Simulation summary

At the r2SCAN+rVV10 level, In-doped antipolar orthorhombic Pbca HfO2 with 18.8% In on the cation sites and 4.69% charge-compensating O vacancies on the O sites (fully relaxed, single Hf26In6O61 SQS) shows a cell volume divided by the number of cation sites of 33.32 Å3.
According to RPBE + Boltzmann transport with electron-phonon scattering, B1 scandium antimonide (remark: the same calculation in r2SCAN missed its lab check; without dispersion, so weakly bound layers or chains may lie too far apart) has an intrinsic (phonon-limited) resistivity ρ at 295 K of 18.3 μΩ cm and a carrier mean free path of the electrons at 295 K, as the ρλ product over the electron-phonon resistivity of 24.2 nm.
According to HSE06 ΔSCF on r2SCAN geometries, the N_i defect in ordered Hf0.5Zr0.5O2 [Pc, No. 7] (polar orthorhombic phase, Hf and Zr in alternate (001) planes, charge -1, on the O site with 2 Zr at 2.04 to 2.16 Å and 1 Hf at 2.13 Å, atom: N with 1 O at 1.48 Å, 2 Zr at 2.09 to 2.19 Å and 1 Hf at 2.15 Å, part of the defect) (remark: such values missed their lab check) has a N 1s core-level shift with respect to N_O in the -1 charge state of 2.29 eV.
According to LAK + Boltzmann transport with a constant mean free path, Ga2 Lu1 Pd1 [Cmcm, No. 63] (crystal structure from r2SCAN, cell edges a, c, b in order of increasing length) (remark: not checked against measurements) has a Δρ_⊥/ρ_0 (orbital, averaged over three axes, Bλ = 100 T·nm) of 0.90 %, a Δρ_⊥/ρ_0 (orbital, averaged over three axes, Bλ = 1000 T·nm) of 26 %, an ordinary (orbital) longitudinal magnetoresistance averaged over three axes at a field–mean-free-path product of 100 T nm of 0.35 % and an ordinary (orbital) longitudinal magnetoresistance averaged over three axes at a field–mean-free-path product of 1000 T nm of 10 %.
At the ωB97X-D3(BJ) level, gaseous ZrCl3I⁻ (doublet, anion of: trichloroiodozirconium) shows a Hirshfeld charge on Zr of 0.31 e, a Hirshfeld charge on each Cl atom of -0.32 e, a Hirshfeld charge on I of -0.34 e, an integrated spin density on the Zr atom (Hirshfeld partitioning) of 0.82, a Hirshfeld spin on each Cl of 0.04 and an integrated spin density on the I atom (Hirshfeld partitioning) of 0.06.
At the ωB97M-V level, the gas-phase reaction AlCl3 + H2S → AlCl2(SH) + HCl shows an imaginary frequency of the transition state (absolute value) of 485 cm-1, a r‡(S···H), breaking of 1.859 Å, a r‡(Al···Cl), breaking of 2.382 Å, a d_TS(Cl-H), forming bond of 1.444 Å and a d_TS(Al-S), forming bond of 2.275 Å.
According to binary-encounter-Bethe (BEB) theory on Hartree-Fock orbitals with an ωB97M-V threshold, gaseous FeCpCl (name: chloro(cyclopentadienyl)iron) (remark: not checked against measurements; Hartree-Fock's electronic state may differ from DFT's) has a total electron ionization cross section at 10 eV of 0.276 Å², a total electron ionization cross section at 12 eV of 1.00 Å², a total electron ionization cross section at 15 eV of 2.72 Å², a total electron ionization cross section at 20 eV of 6.09 Å², a total electron ionization cross section at 30 eV of 11.1 Å² and a total electron ionization cross section at 50 eV of 15.3 Å².
According to PBE0-D3(BJ), the gas-phase reaction Si(NHtBu)(OMe)3 → Si(OMe)3 + NHtBu (remark: not checked against measurements) has a bond dissociation enthalpy (BDE) at 298 K of 438.8 kJ mol⁻¹ and a ΔS_rxn at 298 K and 1 bar of 205 J/(mol K).
At the PBEsol ΔSCF on r2SCAN+rVV10 geometries level, a C atom (in C11H13Hf; bonded to 3 H and Hf, and to Mo of the surface) of reacted HfCp2Me2 (split into C11H13Hf (on Mo) and CH3 (on Mo)) on pristine Mo(110) (coverage 0.89 × 10¹⁴ cm⁻²) (remark: not checked against measurements; other products may be lower) shows a core-level C 1s binding-energy shift (relative to C bonded to 3 H and Hf in gaseous HfCp2Me2, after adding the adsorbate-free surface's work function) of -0.28 eV.
At the CCSD(T)//ωB97X-D3(BJ) level, the gas-phase dissociative ionization e⁻ + GeHI3 → GeHI2 + I⁺ + 2 e⁻ (remark: not checked against measurements) shows a minimum energy thermochemically required for the reaction at 0 K of 12.75 eV.
At the r2SCAN with a full core hole level, an O atom (neighbours Ga at 1.83 Å (which has 4 O), Zn at 2.05 Å (4 O), Zn at 2.08 Å (5 O), In at 2.25 Å (6 O)) in non-crystalline In–Ga–Zn oxide with [In]:[Ga]:[Zn] = 5:1:6 (quenched sample no. 2, free of defects, convolved with a 1 eV broadening function, energies calibrated on the observed peak of ZnO) (remark: not checked against measurements; a learned potential made the glass) shows a maximum cross-section σ_max of the 1st of 2 O K-edge absorption peaks of 1.01 Mb and an absolute height of the 2nd of 2 peaks in the oxygen K-edge absorption spectrum of 1.10 Mb.
At the LDA level, charge-compensated Lu-doped tetragonal ZrO2 (P42/nmc) with Lu on 6.25% of cation sites and vacancies on 1.56% of O sites (in-plane lattice fixed to the polar phase's (111) plane at 0% biaxial strain, most stable orientation of this phase, one Zr30Lu2O63 special quasirandom structure) (remark: not checked against measurements) shows an orientationally averaged ε_∞ of 5.51.